Compound, Space group, Theory, Remark, Result
P4/nmm SnO(001)/I-42d CuAlSe₂(110) heterojunction, -, r²SCAN+rVV10 with HSE06 band edges, -, valence offset (film less substrate) 0.630 eV; conduction offset (film less substrate) -1.44 eV
R-3 ZnPdF₆(01-12) deposited on R-3c IrF₃(01-12), -, r²SCAN+rVV10, -, work of separation 1.89 J/m²; shortest distance across 1.97 Å; interface dipole 0.338 eV
YOBr on MgAl2S4, -, r²SCAN+rVV10 with HSE06 band edges, this method failed a lab check: barrier for holes, hole barrier from the lower sheet into the upper 2.06 eV
P-3m1 Cs₂PtC₂(11-20) deposited on Pnnm FeP₂(010), -, r²SCAN+rVV10, -, work of separation 0.682 J/m²; shortest distance across 2.34 Å; interface dipole -2.81 eV
"Fm-3m RbCl(100) deposited on P-3m1 AgScSe₂(0001), lattice match 2", -, r²SCAN+rVV10, -, work of separation 0.644 J/m²; shortest distance across 2.46 Å; interface dipole -0.544 eV
Fm-3m Ca(100) deposited on P-3m1 La₂O₂S(01-11), -, r²SCAN+rVV10, this method failed a lab check: work of separation, work of separation 1.04 J/m²
Pm-3m ScPt(110) deposited on Cmcm SrSn(010), -, r²SCAN+rVV10, -, work of separation 1.51 J/m²; shortest distance across 2.99 Å; contact potential 1.66 eV
WSi₂(110) contact to ML MoSe₂, -, r²SCAN+rVV10, -, unrelaxed work of separation 0.872 J/m²; spacing 2.74 Å; work function of the contact 4.26 eV; change of vacuum level on adding the sheet 0.133 eV
Ni(001) on top of CdF₂(111), -, r²SCAN+rVV10, this method failed a lab check: a work of adhesion's change between two substrates, work of separation 1.05 J/m²; work of adhesion (at most twice the metal's surface energy) 1.05 J/m²; contact angle 130 degrees
F-43m ScNiSb(100) deposited on Ima2 Ba₂In₂O₅(100), -, r²SCAN+rVV10, -, shortest distance across 1.85 Å
Pm-3m K₃AuO(110)/Fm-3m CaF₂(110) heterojunction, -, r²SCAN+rVV10 with HSE06 band edges, -, valence offset (film less substrate) 4.18 eV; conduction offset (film less substrate) -3.91 eV
"F-43m GaP(110)/P4₂/mnm SnO₂(100) heterojunction, lattice match 2", -, r²SCAN+rVV10 with HSE06 band edges, -, valence offset (film less substrate) 2.60 eV; conduction offset (film less substrate) 1.96 eV
P4₂/mnm TiO₂(110) deposited on P4₂/m PdS(110), -, r²SCAN+rVV10, -, work of separation 0.362 J/m²; shortest distance across 1.63 Å; interface dipole -0.926 eV
Nb2CP, P63/mmc, r2SCAN, -, volume 13.7 Å³/atom
P6₃/m AcBr₃(10-11)/Pm-3m BaSnO₃(100) heterojunction, -, r²SCAN+rVV10 with HSE06 band edges, -, valence offset (film less substrate) 1.44 eV; conduction offset (film less substrate) 3.79 eV
"F-43m AlP(110) deposited on I4₁/amd TiO₂(112), lattice match 2", -, r²SCAN+rVV10, -, work of separation 1.05 J/m²; shortest distance across 1.69 Å; interface dipole -0.335 eV
F-43m ErNiSb(110) covered by Pm-3m VIr₃(110), -, r²SCAN+rVV10 with HSE06 band edges, this method failed a lab check: a barrier's change between two metals on one substrate; 4f levels left out, electron barrier 0.217 eV; hole barrier 0.181 eV
P6₃/mmc Ru(0001) deposited on Fm-3m Na₂S(111), -, r²SCAN+rVV10, this method failed a lab check: work of separation, work of separation 0.569 J/m²
Fm-3m Ag(111) on P3121 GaPO4(0001), -, r²SCAN+rVV10 with HSE06 band edges, this method failed a lab check: a barrier's change between two metals on one substrate, electron barrier 2.87 eV; hole barrier 3.84 eV
"I4₁/amd Sn(101) deposited on P-31m Ta₂N(0001), lattice match 2", -, r²SCAN+rVV10, -, work of separation 3.24 J/m²; shortest distance across 2.75 Å; contact potential -0.797 eV
Pb(001) on top of NaTaO₃(001), -, r²SCAN+rVV10 with HSE06 band edges, -, electron barrier 0.214 eV
CuPd(110) on top of ZnF₂(110), -, r²SCAN+rVV10 with HSE06 band edges, -, electron barrier 1.62 eV
Cr(110) on top of BaF₂(111), -, r²SCAN+rVV10 with HSE06 band edges, -, electron barrier 2.46 eV
Sb₃Pt electrode on HfO₂, -, r2SCAN, a learned potential made the glass; this method failed a lab check: effective work function on HfO₂, effective work function 4.80 eV
half-Heusler PtSbSc, -, DD-RSH-CAM with spin-orbit coupling, -, calculated band gap 0.61 eV
Pm-3m LaMg(100) on Fm-3m ScB12(100), -, r²SCAN+rVV10, -, work of separation 3.28 J/m²; shortest distance across 2.44 Å; contact potential -2.53 eV
"Fm-3m Rh(100) deposited on Pm-3m LaPd₃(100), lattice match 2", -, r²SCAN+rVV10, -, work of separation 3.92 J/m²; shortest distance across 2.56 Å; contact potential 0.293 eV
MnNi5, Cmmm, r2SCAN, -, net moment 1.17 μB/atom
"Imm2 Cu₂GeTe₃(010) deposited on Im-3m W(100), lattice match 2", -, r²SCAN+rVV10, -, work of separation 3.15 J/m²; shortest distance across 2.57 Å; contact potential 0.309 eV
bilayer with CaFI on top of WSeTe, -, r²SCAN+rVV10 with HSE06 band edges, -, electron barrier from the lower sheet into the upper 1.35 eV
P-6m2 NbN(10-11) deposited on R-3m Bi₂Te₂Se(0001), -, r²SCAN+rVV10, -, shortest distance across 2.78 Å; interface dipole -0.135 eV
P-4m2 InGaSb₂(001) [zincblende (100)]/Fd-3m Ge(100) heterojunction, -, r²SCAN+rVV10 with HSE06 band edges, -, valence offset (film less substrate) -0.137 eV; conduction offset (film less substrate) -0.695 eV